Relaxed structures from a DFT study of a Ga vacancy near the interface of SiO2 on GaN(1-100)

They can include metastable forms and reference structures, such as a clean host or a free molecule. Learned potentials proposed many of the starting structures, and made any amorphous part.

A periodic cell (Ga79H4N80O70Si35, charge -2, net moment 1 μB), relaxed in r2SCAN:
268
Lattice="12.7344 0 0 0 10.3688 0 -0.7418 0.9081 25.2844" pbc="T T T"
N 10.88 4.71 0.392
Ga 10.904 2.737 0.601
N 4.573 4.848 0.621
Ga 1.39 8.046 0.617
N 10.845 9.897 0.642
N 1.463 10.037 0.595
Ga 1.401 2.798 0.692
N 7.711 4.618 0.689
N 1.392 4.751 0.653
Ga 10.928 7.941 0.658
Ga 7.737 8.021 0.703
Ga 4.591 2.888 0.812
Ga 4.547 8.064 0.815
N 4.623 10.021 0.825
N 7.698 9.992 0.901
Ga 7.731 2.706 0.958
Ga 12.518 0.241 1.511
Ga 12.475 5.425 1.466
N 12.507 2.188 1.566
Ga 9.337 5.366 1.56
Ga 2.957 5.479 1.602
N 9.339 7.315 1.627
N 12.543 7.381 1.575
Ga 9.346 0.216 1.736
Ga 2.984 0.285 1.706
N 2.982 2.235 1.676
N 9.404 2.162 1.728
Ga 6.166 5.432 1.663
N 2.918 7.423 1.666
N 6.16 7.375 1.683
Ga 6.147 0.272 1.848
N 6.111 2.212 1.836
N 12.476 4.784 3.299
Ga 12.518 2.831 3.427
N 2.963 4.804 3.416
N 9.337 4.774 3.417
Ga 12.534 7.996 3.434
N 12.52 9.961 3.365
Ga 9.372 2.824 3.536
Ga 2.957 2.85 3.514
N 6.147 4.806 3.486
Ga 2.933 8.016 3.517
Ga 6.152 7.997 3.539
Ga 9.351 7.967 3.481
N 9.349 9.927 3.527
N 2.967 9.971 3.494
Ga 6.136 2.858 3.624
N 6.152 9.946 3.607
Ga 1.35 0.235 4.383
Ga 10.967 0.22 4.391
N 1.356 2.174 4.356
N 7.77 2.188 4.449
N 10.962 2.177 4.411
Ga 1.34 5.412 4.368
Ga 7.758 5.418 4.405
Ga 10.954 5.404 4.36
Ga 4.509 5.455 4.404
N 1.349 7.371 4.398
N 4.539 7.388 4.419
N 7.761 7.364 4.423
N 10.954 7.359 4.387
Ga 4.537 0.24 4.469
Ga 7.767 0.228 4.465
N 4.529 2.192 4.452
N 1.201 4.706 6.071
N 4.749 4.704 6.14
Ga 10.954 2.836 6.247
Ga 1.362 2.858 6.217
N 7.761 4.783 6.24
N 10.904 4.783 6.205
Ga 10.969 7.991 6.243
N 10.945 9.947 6.222
N 1.349 9.954 6.199
Ga 4.516 2.808 6.299
Ga 7.758 2.831 6.284
Ga 1.415 7.953 6.276
Ga 4.51 7.988 6.298
Ga 7.755 8.005 6.27
N 4.567 9.972 6.266
N 7.763 9.956 6.279
N 2.934 2.153 7.148
Ga -0.16 5.402 7.129
N 6.163 2.182 7.172
N 9.354 2.185 7.183
N 12.509 2.16 7.162
Ga 6.164 5.438 7.189
Ga 9.358 5.417 7.161
N -0.204 7.361 7.204
N 6.157 7.376 7.175
N 9.364 7.37 7.16
N 2.966 7.511 7.208
Ga -0.199 10.587 7.154
Ga 2.94 10.553 7.168
Ga 6.147 10.598 7.167
Ga 9.368 10.6 7.159
Ga -0.216 2.827 8.972
Ga 6.16 2.834 8.996
Ga 9.346 2.829 9.02
Ga 2.956 2.864 8.955
N -0.222 4.779 8.99
N 6.182 4.785 9.013
N 9.354 4.778 9.007
Ga -0.164 7.992 9.048
Ga 2.962 7.984 9.018
Ga 6.133 8.004 9.013
Ga 9.374 8.009 8.989
N -0.206 9.942 8.993
N 2.959 9.966 9.019
N 6.151 9.953 8.992
N 9.355 9.965 8.994
N 2.973 4.716 9.131
N 1.356 2.151 9.861
N 4.58 2.161 9.869
N 10.932 2.19 9.943
Ga 1.415 5.429 9.864
Ga 4.526 5.42 9.86
Ga 7.769 5.4 9.942
Ga 10.947 5.403 9.938
N 7.77 7.354 9.87
Ga 1.383 10.571 9.931
Ga 4.546 10.586 9.909
Ga 7.737 10.618 9.873
Ga 10.956 10.601 9.902
N 7.746 2.204 9.958
N 4.558 7.38 9.996
N 10.954 7.358 9.953
N 1.402 7.384 10.085
Ga 1.381 2.883 11.61
Ga 4.549 2.859 11.641
Ga 7.775 8.031 11.646
N 1.341 4.839 11.734
N 4.594 4.809 11.713
N 10.95 9.949 11.728
N 4.535 9.951 11.742
N 7.724 9.976 11.681
Ga 7.715 2.83 11.81
Ga 10.944 2.844 11.768
N 7.794 4.773 11.811
N 10.907 4.792 11.806
Ga 4.578 8.013 11.835
Ga 10.96 8 11.763
N 1.385 9.922 11.769
Ga 1.41 7.997 11.983
N 2.95 2.231 12.515
N -0.162 2.145 12.614
N 9.341 2.144 12.647
Ga 2.984 5.399 12.63
N 6.26 7.337 12.63
Ga 9.329 10.581 12.588
N 6.092 2.14 12.727
Ga 6.157 5.375 12.671
N 9.326 7.42 12.66
Ga -0.197 10.543 12.687
Ga 6.131 10.546 12.666
Ga 2.96 10.615 12.711
Ga -0.213 5.365 12.751
Ga 9.35 5.436 12.8
N -0.248 7.323 12.915
N 3.107 7.362 13.117
H 9.37 2.42 13.63
Si 2.894 2.87 14.149
Si 0.037 2.763 14.234
O 6.03 4.406 14.218
O 2.887 4.457 14.159
O 6.107 9.548 14.209
O 9.176 9.777 14.197
H 2.881 10.306 14.195
Si 5.758 2.837 14.321
O -0.214 4.341 14.272
Si 6.381 7.974 14.263
Si 9.225 8.181 14.259
O -0.238 9.622 14.282
Si 12.149 8.078 14.504
O 9.47 5.037 14.592
O 1.508 2.312 14.787
O 4.271 2.366 14.824
Si 3.634 7.473 14.87
O 7.838 7.609 14.911
O 5.219 7.093 14.973
O 10.608 7.754 14.961
O 11.655 1.925 15.063
O 6.661 2.134 15.439
O 3.668 8.911 15.685
O 0.172 7.386 15.755
O 2.86 6.447 15.856
Si 9.366 4.716 16.156
O 7.911 4.128 16.517
Si 11.38 2.308 16.597
O 10.398 3.559 16.624
Si 7.27 2.697 16.811
O 8.253 1.479 17.142
O 0.049 2.728 17.271
O 9.601 5.887 17.251
Si 3.897 9.166 17.279
O 10.79 1.054 17.432
Si 0.1 7.596 17.366
Si 2.79 6.424 17.479
O 0.398 9.176 17.573
O 2.802 10.302 17.667
O 1.247 6.601 17.942
O 3.634 7.717 17.98
O 5.291 9.636 17.994
O 6.301 2.954 18.066
Si 9.366 1.093 18.2
O 3.417 5.105 18.172
O 11.485 7.299 18.188
Si 1.438 9.993 18.484
Si 10.12 6.549 18.62
Si 0.432 2.51 18.819
O 9.038 10.039 18.814
O 0.814 0.97 19.08
O 1.643 3.469 19.148
O 8.945 7.525 19.145
O 9.399 2.254 19.333
O 4.151 2.807 19.377
Si 3.107 4.029 19.351
Si 5.738 2.564 19.516
Si 5.628 9.853 19.592
O 1.824 9.003 19.676
O 6.046 1.023 19.841
O 11.942 2.946 19.759
Si 8.558 8.913 19.848
O 10.437 5.608 19.928
O 6.939 8.988 20.043
Si 10.588 2.402 20.428
O 4.306 9.566 20.508
O 6.381 3.43 20.732
O 3.146 4.67 20.823
Si 2.911 8.775 20.829
O 10.887 0.913 20.945
O 3.309 7.231 20.887
O 8.163 5.335 21.142
O 5.482 5.84 21.215
O 9.42 9.106 21.223
Si 9.765 5.093 21.323
O 10.089 3.509 21.486
Si 6.689 4.797 21.54
Si 3.884 5.897 21.532
O 12.06 8.997 21.774
Si 10.714 9.92 21.801
O 2.065 9.148 22.141
O 10.351 5.786 22.694
Si 0.585 9.3 22.795
O 3.472 5.818 23.102
O 0.326 10.888 23.105
O 6.692 4.673 23.157
O 10.533 10.448 23.306
O 2.634 0.905 23.839
O 8.209 11.056 23.815
O 8.259 6.599 23.905
O 5.431 11.092 23.883
Si 9.864 6.476 24.099
O 5.628 6.817 24.103
Si 6.895 5.851 24.25
O 0.548 8.438 24.152
Si 9.741 1.047 24.294
Si 1.099 1.297 24.268
O 10.082 2.613 24.358
O 0.787 2.861 24.36
Si 4.039 6.637 24.373
O 10.41 7.946 24.353
Si 4.033 1.315 24.509
O 4.079 2.911 24.543
O 3.492 8.124 24.51
H 7.045 8.73 24.477
Si 6.863 1.182 24.552
O 6.96 2.755 24.669
H 0.688 5.994 24.972

A periodic cell (Ga79H4N80O70Si35, charge +3), relaxed in r2SCAN:
268
Lattice="12.7344 0 0 0 10.3688 0 -0.7418 0.9081 25.2844" pbc="T T T"
N 10.888 4.698 0.407
Ga 10.905 2.729 0.57
Ga 1.393 2.786 0.649
N 1.379 4.74 0.632
N 4.569 4.839 0.617
Ga 10.937 7.937 0.622
Ga 1.382 8.044 0.584
N 10.852 9.887 0.632
N 1.461 10.027 0.586
N 7.718 4.608 0.691
Ga 7.748 8.021 0.667
Ga 4.588 2.883 0.773
Ga 4.549 8.067 0.781
N 4.623 10.015 0.816
Ga 7.737 2.697 0.922
N 7.703 9.985 0.89
Ga 12.469 5.424 1.438
Ga 12.516 0.234 1.465
Ga 9.345 5.364 1.517
Ga 2.942 5.487 1.515
N 12.51 2.183 1.561
Ga 6.185 5.433 1.586
N 9.344 7.311 1.616
N 12.546 7.373 1.581
Ga 9.353 0.211 1.697
Ga 2.98 0.281 1.654
N 2.978 2.232 1.665
N 9.405 2.155 1.72
N 2.92 7.42 1.667
N 6.161 7.37 1.679
Ga 6.154 0.274 1.8
N 6.109 2.213 1.825
N 12.499 4.784 3.325
Ga 12.507 2.824 3.387
N 2.948 4.804 3.401
N 9.34 4.779 3.419
Ga 9.366 7.977 3.436
Ga 12.527 8.003 3.404
N 12.521 9.966 3.362
Ga 2.936 2.847 3.467
Ga 9.381 2.827 3.499
N 6.148 4.81 3.499
Ga 2.905 8.039 3.475
Ga 6.185 8.023 3.49
N 9.352 9.933 3.518
N 2.961 9.986 3.485
Ga 6.159 2.858 3.582
N 6.16 9.961 3.595
Ga 4.519 5.545 4.119
Ga 1.335 0.242 4.345
Ga 1.335 5.427 4.338
Ga 10.954 5.417 4.326
Ga 4.541 0.221 4.399
Ga 7.783 0.241 4.427
Ga 10.966 0.225 4.362
N 1.354 2.191 4.369
N 4.531 2.22 4.439
N 7.771 2.202 4.45
N 10.962 2.182 4.412
Ga 7.779 5.446 4.361
N 1.352 7.374 4.407
N 4.544 7.409 4.423
N 7.768 7.38 4.418
N 10.956 7.366 4.389
N 1.313 4.751 6.135
Ga 10.947 2.836 6.224
Ga 1.327 2.855 6.186
N 7.755 4.793 6.231
N 10.943 4.79 6.205
Ga 1.386 7.963 6.247
Ga 7.796 8.044 6.226
Ga 10.966 8.012 6.215
N 1.333 9.949 6.192
N 10.946 9.965 6.223
Ga 4.537 2.5 6.273
Ga 7.785 2.833 6.254
Ga 4.529 8.024 6.265
N 4.573 10.006 6.257
N 7.772 9.983 6.273
N 4.277 4.922 6.413
N 2.913 2.13 7.137
N 3.388 5.163 7.111
Ga -0.162 5.432 7.115
Ga 9.404 5.439 7.147
Ga 2.909 10.463 7.128
Ga 12.52 10.605 7.144
N 6.168 2.22 7.185
N 9.353 2.205 7.193
N 12.514 2.187 7.17
N -0.203 7.376 7.211
N 6.163 7.417 7.177
N 9.367 7.384 7.168
N 2.973 7.532 7.221
Ga 6.183 10.588 7.162
Ga 9.38 10.617 7.158
Ga 6.386 5.549 7.269
Ga 2.945 2.339 8.981
Ga -0.243 2.826 8.978
Ga 6.181 2.832 9.014
Ga 9.348 2.831 9.027
N -0.221 4.791 8.993
N 6.186 4.801 9.011
N 9.352 4.787 8.999
Ga -0.215 8.044 9.028
Ga 2.949 8.022 9.04
Ga 9.378 8.034 8.994
Ga 6.177 8.071 9.017
N -0.219 9.976 8.999
N 2.952 10.025 9.036
N 6.162 9.995 8.998
N 9.354 9.985 9.001
N 1.336 2.174 9.899
N 4.581 2.195 9.892
N 7.766 7.367 9.884
Ga 7.762 10.642 9.908
Ga 10.937 10.619 9.939
N 7.74 2.232 9.975
N 10.93 2.212 9.963
Ga 7.844 5.424 10.005
Ga 10.893 5.423 9.977
N 4.561 7.448 10.013
N 10.954 7.372 9.973
Ga 1.329 10.524 9.997
Ga 4.584 10.549 9.961
Ga 1.045 5.606 10.102
Ga 4.865 5.606 10.075
N 1.395 7.445 10.11
Ga 4.548 2.841 11.71
Ga 1.365 2.867 11.683
N 4.542 4.806 11.702
Ga 7.78 8.052 11.685
N 7.722 9.994 11.697
Ga 10.936 2.854 11.81
N 1.364 4.835 11.753
N 7.781 4.785 11.835
N 10.907 4.806 11.823
Ga 10.957 8.016 11.809
N 1.377 9.943 11.815
N 4.536 9.978 11.774
N 10.947 9.963 11.751
Ga 7.715 2.838 11.855
Ga 4.565 8.063 11.94
Ga 1.412 8.044 12.127
N 2.945 2.237 12.539
N -0.17 2.159 12.637
N 6.248 7.343 12.639
Ga 9.329 10.592 12.637
N 6.083 2.155 12.739
N 9.335 2.157 12.673
Ga 2.972 5.448 12.71
N 9.321 7.428 12.678
Ga 6.151 10.562 12.718
Ga -0.257 5.38 12.847
Ga 6.176 5.4 12.75
Ga -0.224 10.561 12.752
Ga 2.956 10.632 12.775
Ga 9.35 5.452 12.866
N -0.247 7.324 12.947
N 3.092 7.382 13.145
H 9.367 2.433 13.659
Si 2.885 2.862 14.202
O 2.875 4.448 14.172
O 5.943 4.406 14.221
O 6.086 9.54 14.219
O 9.145 9.779 14.22
H 2.902 10.271 14.243
Si 0.023 2.746 14.294
O -0.178 4.334 14.304
Si 6.371 7.972 14.309
Si 9.215 8.186 14.301
O -0.212 9.61 14.303
Si 5.749 2.825 14.372
O 9.486 5.009 14.607
Si 12.151 8.078 14.58
O 1.502 2.279 14.795
O 4.262 2.338 14.838
O 7.828 7.588 14.917
O 5.208 7.06 14.959
Si 3.633 7.48 14.972
O 10.602 7.755 14.972
O 11.628 1.896 15.058
O 6.682 2.12 15.432
O 3.704 8.925 15.717
O 0.171 7.359 15.79
O 2.846 6.431 15.888
Si 9.367 4.68 16.195
O 7.9 4.099 16.494
Si 11.362 2.248 16.626
O 10.391 3.507 16.612
Si 7.291 2.658 16.84
O 8.277 1.435 17.11
O 0.048 2.671 17.248
O 9.617 5.86 17.254
Si 3.898 9.175 17.341
O 10.783 0.983 17.429
Si 0.098 7.581 17.424
Si 2.785 6.404 17.537
O 0.403 9.162 17.576
O 2.789 10.302 17.68
O 1.242 6.577 17.978
O 3.632 7.708 17.989
O 5.296 9.632 18.03
O 6.317 2.898 18.078
Si 9.356 1.029 18.207
O 3.432 5.084 18.188
O 11.467 7.292 18.205
Si 1.427 9.988 18.507
Si 10.114 6.521 18.645
Si 0.427 2.496 18.817
O 9.006 9.979 18.805
O 0.8 0.959 19.1
O 1.634 3.466 19.117
O 8.922 7.474 19.16
O 9.388 2.202 19.323
O 4.145 2.755 19.346
Si 3.111 3.983 19.351
Si 5.731 2.525 19.532
Si 5.631 9.825 19.64
O 11.916 2.934 19.723
O 1.815 8.988 19.688
O 6.048 0.994 19.892
O 10.443 5.568 19.933
Si 8.541 8.865 19.863
O 6.93 8.945 20.081
Si 10.581 2.367 20.415
O 4.301 9.519 20.536
O 6.357 3.421 20.735
O 3.173 4.603 20.832
Si 2.904 8.732 20.832
O 10.9 0.882 20.939
O 3.268 7.177 20.863
O 8.165 5.312 21.157
O 5.485 5.845 21.22
O 9.419 9.07 21.226
Si 9.764 5.046 21.318
O 10.078 3.462 21.485
Si 6.682 4.788 21.525
Si 3.882 5.862 21.505
O 12.055 8.949 21.772
Si 10.717 9.884 21.781
O 2.068 9.093 22.16
O 10.348 5.735 22.705
Si 0.581 9.248 22.779
O 3.487 5.793 23.092
O 0.319 10.84 23.101
O 6.683 4.68 23.159
O 10.541 10.409 23.301
O 2.634 0.879 23.833
O 8.218 11.038 23.809
O 8.27 6.614 23.947
O 5.433 11.064 23.877
Si 9.878 6.459 24.076
Si 1.095 1.274 24.227
Si 6.899 5.856 24.227
O 5.631 6.834 24.155
O 0.541 8.395 24.155
Si 9.754 1.031 24.258
O 0.787 2.838 24.344
Si 4.035 6.63 24.338
O 10.097 2.596 24.354
O 10.453 7.913 24.36
H 7.047 8.729 24.448
Si 6.867 1.169 24.518
Si 4.035 1.3 24.473
O 4.084 2.895 24.529
O 3.461 8.102 24.516
O 6.956 2.742 24.652
H 0.658 5.985 24.947

A periodic cell (Ga79H4N80O70Si35, charge +3), relaxed in r2SCAN:
268
Lattice="12.7344 0 0 0 10.3688 0 -0.7418 0.9081 25.2844" pbc="T T T"
N 10.859 4.7 0.412
Ga 10.869 2.731 0.566
Ga 10.901 7.942 0.609
Ga 1.371 8.05 0.578
N 10.828 9.891 0.634
N 1.444 10.035 0.601
Ga 1.375 2.795 0.674
N 7.665 4.615 0.723
N 1.37 4.749 0.678
N 4.528 4.846 0.663
Ga 7.71 8.023 0.675
Ga 4.561 2.891 0.805
Ga 4.526 8.07 0.797
N 4.596 10.02 0.836
Ga 7.696 2.704 0.945
N 7.667 9.989 0.91
Ga 12.438 5.427 1.423
Ga 12.492 0.238 1.456
Ga 9.302 5.368 1.516
N 12.479 2.185 1.559
Ga 2.925 5.495 1.596
N 9.317 7.316 1.613
N 12.523 7.374 1.566
Ga 9.324 0.215 1.699
Ga 2.961 0.291 1.674
N 2.951 2.243 1.703
N 9.376 2.158 1.72
Ga 6.127 5.434 1.659
N 2.892 7.429 1.692
N 6.132 7.374 1.698
Ga 6.122 0.281 1.831
N 6.074 2.221 1.86
N 12.448 4.781 3.327
Ga 12.454 2.82 3.375
N 9.292 4.781 3.413
Ga 9.325 7.98 3.432
Ga 12.477 8.007 3.365
N 12.509 9.967 3.37
Ga 9.336 2.826 3.499
Ga 2.933 2.856 3.505
N 2.905 4.815 3.511
Ga 6.155 8.028 3.503
Ga 2.916 8.055 3.487
N 9.326 9.933 3.519
N 2.945 10.005 3.513
Ga 6.116 2.866 3.623
N 6.069 4.823 3.577
N 6.117 9.971 3.626
Ga 1.321 0.279 4.333
Ga 10.892 5.418 4.312
Ga 7.755 0.245 4.44
Ga 10.936 0.223 4.36
N 1.309 2.228 4.375
N 10.926 2.176 4.401
Ga 1.249 5.378 4.36
Ga 7.736 5.442 4.385
Ga 4.458 5.511 4.393
N 1.337 7.34 4.403
N 4.514 7.416 4.434
N 7.744 7.383 4.425
N 10.935 7.369 4.377
Ga 4.516 0.265 4.468
N 7.745 2.201 4.454
N 4.499 2.255 4.519
Ga 1.128 8.091 6.093
Ga 10.897 2.828 6.211
Ga 1.272 2.919 6.175
N 7.744 4.792 6.237
N 10.915 4.783 6.172
Ga 4.643 7.994 6.24
Ga 7.794 8.044 6.241
Ga 10.92 8.002 6.208
N 1.352 9.964 6.201
N 10.947 9.955 6.218
Ga 4.487 2.844 6.336
Ga 7.749 2.831 6.265
N 4.519 9.932 6.297
N 7.748 9.986 6.277
N 4.347 4.955 6.564
Ga -0.153 5.344 7.02
N 2.863 2.212 7.107
N 12.488 2.204 7.139
Ga 2.921 10.599 7.15
Ga 12.499 0.259 7.157
N 6.121 2.233 7.171
N 9.333 2.2 7.184
Ga 9.375 5.427 7.156
Ga 6.29 5.488 7.247
N -0.175 7.325 7.19
N 6.198 7.402 7.198
N 9.372 7.377 7.164
Ga 6.146 10.622 7.168
Ga 9.359 10.615 7.162
N 3.287 6.891 7.38
N 3.521 5.603 7.492
N 3.148 4.946 8.659
Ga 2.992 2.821 8.905
N -0.15 4.795 8.903
Ga -0.209 2.835 8.969
Ga 6.201 2.843 9.015
Ga 9.365 2.839 9.025
N 6.243 4.803 9.025
N 9.396 4.792 8.989
Ga -0.161 8.035 9.048
Ga 9.403 8.033 8.999
Ga 6.205 8.068 9.041
N 2.977 9.925 8.959
N -0.181 9.978 8.975
N 6.168 10.002 8.99
N 9.375 9.983 8.989
Ga 3.005 8.001 9.177
N 1.417 2.212 9.821
N 4.564 2.215 9.841
N 10.962 2.21 9.93
Ga 10.976 5.424 9.926
Ga 1.354 5.518 9.856
N 7.805 7.373 9.875
N 10.994 7.375 9.939
Ga 1.401 10.582 9.933
Ga 4.57 10.602 9.915
Ga 7.773 10.642 9.898
Ga 10.965 10.618 9.921
N 7.766 2.226 9.962
Ga 7.855 5.423 9.986
Ga 4.729 5.502 9.956
N 4.62 7.413 10.019
N 1.42 7.419 10.067
Ga 1.408 2.874 11.626
N 1.432 4.841 11.623
Ga 4.572 2.839 11.677
N 4.585 4.799 11.676
Ga 7.814 8.049 11.675
N 1.416 9.947 11.745
N 4.556 9.982 11.726
N 7.751 9.992 11.683
N 10.977 9.959 11.723
Ga 7.744 2.843 11.844
Ga 10.971 2.858 11.78
N 7.827 4.785 11.816
N 10.954 4.806 11.765
Ga 10.994 8.011 11.785
Ga 4.612 8.059 11.922
Ga 1.445 8.041 12.081
N 2.969 2.231 12.509
N -0.13 2.155 12.586
N 9.373 2.159 12.647
N 6.286 7.34 12.623
Ga 9.361 10.594 12.615
N 6.108 2.153 12.717
Ga -0.17 5.379 12.718
Ga 3.01 5.438 12.651
Ga 6.195 5.392 12.691
N 9.361 7.426 12.654
Ga -0.178 10.559 12.701
Ga 2.983 10.631 12.738
Ga 6.169 10.563 12.686
Ga 9.396 5.448 12.831
N -0.203 7.322 12.901
N 3.124 7.379 13.113
H 9.413 2.435 13.632
O 2.867 4.458 14.125
Si 0.053 2.764 14.237
Si 2.899 2.872 14.164
O -0.134 4.351 14.202
O 5.979 4.413 14.186
O 6.106 9.538 14.187
O 9.189 9.779 14.198
H 2.91 10.258 14.202
Si 5.766 2.838 14.345
Si 6.403 7.971 14.287
Si 9.255 8.185 14.277
O -0.17 9.605 14.253
Si 12.194 8.072 14.537
O 9.506 5.011 14.579
O 1.52 2.287 14.765
O 4.275 2.361 14.809
O 5.236 7.069 14.946
Si 3.658 7.476 14.944
O 7.864 7.599 14.896
O 10.646 7.753 14.94
O 11.65 1.934 15.017
O 6.675 2.128 15.425
O 3.711 8.921 15.697
O 0.208 7.37 15.762
O 2.88 6.426 15.871
Si 9.379 4.688 16.164
O 7.915 4.101 16.471
Si 11.383 2.269 16.587
O 10.412 3.528 16.594
Si 7.294 2.668 16.825
O 8.276 1.44 17.095
O 0.063 2.679 17.232
O 9.611 5.87 17.23
Si 3.9 9.18 17.318
O 10.793 1 17.382
Si 0.11 7.58 17.395
Si 2.801 6.411 17.517
O 0.398 9.162 17.569
O 2.785 10.301 17.66
O 1.256 6.581 17.954
O 3.64 7.717 17.98
O 5.292 9.651 18.014
O 6.337 2.917 18.08
Si 9.374 1.042 18.173
O 3.443 5.098 18.191
O 11.48 7.276 18.177
Si 1.427 9.989 18.492
Si 10.115 6.528 18.617
Si 0.434 2.501 18.8
O 9.039 9.994 18.785
O 0.8 0.962 19.087
O 1.642 3.468 19.108
O 8.93 7.49 19.132
O 9.407 2.212 19.294
O 4.154 2.778 19.348
Si 3.112 3.998 19.349
Si 5.738 2.542 19.527
Si 5.63 9.84 19.621
O 11.927 2.943 19.714
O 1.818 8.994 19.678
Si 8.548 8.882 19.832
O 6.043 1.008 19.886
O 10.424 5.583 19.921
O 6.938 8.965 20.049
Si 10.585 2.384 20.396
O 4.307 9.522 20.526
O 6.354 3.431 20.743
O 3.153 4.618 20.835
Si 2.901 8.752 20.83
O 10.896 0.907 20.948
O 3.249 7.195 20.908
O 8.143 5.332 21.162
O 9.414 9.084 21.207
Si 9.742 5.06 21.301
O 5.461 5.851 21.252
O 10.067 3.478 21.463
Si 6.665 4.799 21.537
Si 3.856 5.868 21.529
O 12.046 8.97 21.771
Si 10.704 9.901 21.77
O 2.058 9.142 22.151
O 10.309 5.743 22.704
Si 0.572 9.274 22.773
O 3.455 5.785 23.12
O 0.289 10.86 23.119
O 6.674 4.688 23.175
O 10.505 10.409 23.298
O 2.61 0.889 23.849
O 8.185 11.046 23.829
O 5.401 11.072 23.894
O 8.234 6.624 23.99
Si 9.844 6.461 24.075
O 0.532 8.413 24.15
Si 1.075 1.289 24.241
O 5.589 6.832 24.18
Si 9.726 1.035 24.254
Si 6.858 5.859 24.253
O 10.073 2.599 24.351
O 0.773 2.853 24.369
Si 3.994 6.626 24.367
O 10.435 7.91 24.36
Si 6.833 1.176 24.538
Si 4.008 1.31 24.493
O 3.419 8.1 24.541
H 6.999 8.741 24.454
O 4.052 2.905 24.56
O 6.914 2.749 24.674
H 0.682 5.996 24.994
